Simulation summary

HfSnPtS₆, Sb at the Pt position (SbPt) in a sheet, 1 out of 4 by PET-OMat-S (machine-learned potential) -> substitution energy 0.7 eV
TaRu₃ [R-3m, rhombohedral] by r2SCAN meta-GGA -> density of states within about 0.4 eV of the Fermi level 1.048 states/eV per atom
PdAu₈, (110) thin film, roughly 12 Å in thickness, a {100} face of the cubic parent, outermost gold substituted with lithium by r2SCAN meta-GGA -> work function 2.7 eV
Sc₅NiAg₄ [P4/mmm, tetragonal], (110) facet, 6.9-Å-thick slab by DFT (PBEsol) -> surface energy 1.3 J/m2
Cd2OSe [I-42d], Ag substituting for Cd, 1 in 16 by DFT (PBEsol) -> net spin moment of the cell 0.936 μB, largest spin moment on one atom 0.184 μB
Ir₇Zn [Fm-3m, cubic], neutral Ir-site vacancy (VIr) (next to 12 Ir), 32-atom host supercell, Zn-rich regime by DFT (PBEsol) (remark: doubtful) -> defect formation energy 3.0 eV
Ba₄Ca₅ [I4/mmm, tetragonal], La at the Ba position (LaBa), 1 out of 12 by MS0 (remark: doubtful: it includes the strain energy of another functional's geometry) -> substitution energy 0.6 eV
Ni₅InSn₂ [Cmmm, orthorhombic] by PET-OMat-S (machine-learned potential) -> volume 14 Å³/atom
Au [R-3m], (0001) surface, 21.4 Å film by EAM (force field) -> surface energy 0.8 J/m2; vs experimental value: Au (fcc, Fm-3m): mean surface energy = 1.4 J/m² (solid surface tension)
EuFCl [P4/nmm, tetragonal], (100) facet, 10.1-Å-thick slab by DFT (PBEsol) -> net moment 2.3 μB/atom
MgY₂Sc [P4/mmm, tetragonal] by HSE06 hybrid DFT -> calculated band gap 0.0 eV
MnFeAs [F-43m, cubic], (110) facet, 3.8-Å-thick slab by r2SCAN meta-GGA (remark: doubtful) -> surface energy 1.2 J/m2
Ca₂ZnSn [P4/mmm, tetragonal], neutral Ca-on-Sn antisite (CaSn), 32-atom cell, chemical potentials of the pure elements by r2SCAN+D3(BJ)-ATM -> defect formation energy 1.8 eV
MnAu₂Ag₆ [C2/m, monoclinic] by SevenNet-l3i5 (machine-learned potential) (remark: without LO-TO splitting) -> top optical phonon 163 cm-1
Zn₂PbSiAs₄ [Fmm2, orthorhombic] by r2SCAN meta-GGA -> lattice constant a 8.179 Å, lattice constant b 8.187 Å, lattice constant c 11.40 Å, density 5.791 g/cm³, mean distance to the nearest neighbour 2.436 Å, mean distance from Pb to its 4 nearest neighbours 2.733 Å
SrRh₆GeAs₃ [P-6m2, hexagonal], neutral As-site vacancy (VAs), 33-atom cell, chemical potentials of the pure elements by DFT (PBEsol) -> defect formation energy 3.1 eV
Hf₃S₂SeTe₃ [P31m, trigonal], 2D slab, 3 layers thick by r2SCAN+rVV10 -> electron affinity 4.8 eV
orthorhombic CaTiO3 [Pnma], V substituting for Ti, 1 in 8 by r2SCAN+D3(BJ) -> net spin moment of the cell 1 μB, largest spin moment on one atom 0.793 μB
GaAl₃AsP₂Bi [Cm, monoclinic] by r2SCAN meta-GGA -> bulk modulus 71 GPa
TaSn₄S₇Se₃ [P3m1, trigonal], In at the Sn position (InSn) (site 3 of 4), 1 out of 12 by rVV10 -> substitution energy 0.2 eV
GaB₄As₅ [Cm, monoclinic], Zn at the Ga position (ZnGa), 1 out of 5 by mBJ (remark: doubtful: the moment doesn't fit the electron count, so bands are partly filled on this k-mesh) -> net spin moment of the cell 0.667 μB, largest spin moment on one atom 0.108 μB
Zr₂TaNbGe₂ [Immm, orthorhombic] by MS-PBEl -> density of states within about 0.4 eV of the Fermi level 0.506 states/eV per atom
Ca₃Ag₂F₈ [P2/m, monoclinic], (001) facet, 9.6-Å-thick slab by r2SCAN meta-GGA -> electron affinity 3.4 eV
BaMnCoP₂ [I-4m2, tetragonal] by r2SCAN meta-GGA -> density of states within about 0.2 eV of the Fermi level 0.538 states/eV per atom